Calculated properties

| crystal | symmetry | method | result |
|---|---|---|---|
| triclinic RbBa2MnCl8 | P-1 | r2SCAN+U+rVV10 shifted to the HSE06 gap | principal refractive index at 589 nm (29° from b) 1.67; refractive index n for 589 nm light polarised at 34° to the c axis 1.91; RI at 589 nm (vibration direction 26° from a) 2.37 |
| rhombohedral Ba2AgO2Cl | R-3m | r2SCAN+rVV10 shifted to the HSE06 gap | E_onset (direct absorption, α = 1/μm) 4.13 eV; calculated absorption threshold measured from the band-gap energy 0.10 eV; E_onset (direct absorption, α = 10/μm) 4.25 eV; 589 nm absorption coefficient due to k-conserving transitions 0.00 per μm; ideal solar cell efficiency η (thickness L = 0.5 μm, direct absorption) 0.0 % |
| orthorhombic Sr3SiAs4 | Pnma | r2SCAN+rVV10 shifted to the HSE06 gap | long-wavelength refractive index 3.32; clamped-ion dielectric permittivity ε(∞) 11.0; refractive index at a wavelength of 589 nm 4.74; long-wavelength refractive-index anisotropy 0.379; Δn(589 nm) 0.954; E_onset (direct absorption, α = 1/μm) 1.77 eV |
| orthorhombic MnSb3 | Pnma | DFT-r2SCAN | average net Bader charge per Mn atom 0.66 e; average net Bader charge per Sb atom -0.22 e |
| Y6MgSn2S14 | P3 | DFT-r2SCAN | electron effective mass 1.40 mₑ |
| rhombohedral La2CoGaO6 | R-3 | r2SCAN+U shifted to the HSE06 gap | E_onset (direct absorption, α = 1/μm) 4.00 eV; calculated absorption threshold measured from the band-gap energy 0.32 eV; E_onset (direct absorption, α = 10/μm) 4.46 eV; 589 nm absorption coefficient due to k-conserving transitions 0.00 per μm; ideal solar cell efficiency η (thickness L = 0.5 μm, direct absorption) 0.1 % |
| tetragonal BaHfS3 (barium hafnium sulfide) | P4/mbm | DFT-r2SCAN | energy offset between the first and second valence bands 0.00 eV |
| Cs2KAu3As2 | R-3m | r2SCAN+rVV10 | enthalpy of formation -0.52 eV per atom |
| Ca2Pd4BiSb3 | P-4m2 | DFT-r2SCAN | density of states at the Fermi level 0.37 per eV per atom |
| tetragonal Mn2Rh9Cu | P4/mmm | DFT-r2SCAN | Mn 3d orbital occupancy per atom 5.5; occupied Mn 3d band centre relative to EF -2.76 eV; Rh 4d orbital occupancy per atom 8.3; occupied Rh 4d band centre relative to EF -2.76 eV; Cu 3d orbital occupancy per atom 9.7; occupied Cu 3d band centre relative to EF -2.67 eV |
| trigonal CsAgTcF6 | P-31c | DFT-HSE06 | calculated min. direct gap 4.40 eV |
| orthorhombic YPd4Al | Cmmm | DFT-r2SCAN | enthalpy of formation -0.85 eV per atom |